r2SCAN+rVV10 run on a shorted capacitor of wurtzite AlN (0001) between Al-ended CoAl(001) electrodes, 8 cation planes thick, CsCl-type CoAl strained to fit the film, abrupt single-domain model, at the interface that the polarization points away from (remark: not checked against measurements) finished: areal density of N(film)–Al(electrode) contacts = 12.0 per nm², shortest contact distance between film N and electrode Al atoms = 1.93 angstrom, average N(film)–Al(electrode) contact distance = 2.02 angstrom, number of film–electrode Al–Al contacts per unit area = 6.9 per nm², shortest contact length between film Al and electrode Al atoms = 2.83 angstrom, average aluminum–aluminum contact distance between the film and the electrode = 2.84 angstrom